Computed values

Formula & Space group & System & Theory & Remark & HSE06 conduction band offset at the most stable surface relative to rutile TiO2 [eV] \\
\hline
rubidium potassium rhodium iodide Rb2KRh2I9 & P-3m1 & (10-10) face, against: TiO2 & band alignment (HSE06, as a correction to r2SCAN+rVV10) & about 0.5 eV less on a face of like energy; the crystal distorts in a learned potential & 0.84 \\